Calculated properties

| compound | system | method | remark | nearest-neighbor distance of Rh [Å] |
|---|---|---|---|---|
| an extra Rh atom in amorphous sp²-bonded BN | charge +2, mean over cells' lowest sites | r²SCAN | this method missed its lab check; the glass is a bond-switching model | 2.03 |
| an extra Rh atom in amorphous CaMgSi2O6 | charge +3, mean over cells' lowest sites | r²SCAN | this method missed its lab check; a learned potential made the glass | 2.02 |